First-principles data

We ran r2SCAN with semicore states on an O atom (bonded to 2 In and 1 Zn at 1.94 to 2.07 Å) in amorphous InGaZnO4 generated with a cooling rate of 270 K/ps (defect-free, quenched sample 5) (remark: such values missed their lab check; a learned potential made the glass) and found that its ¹⁷O NMR quadrupolar coupling parameter C_Q is 3.74 MHz.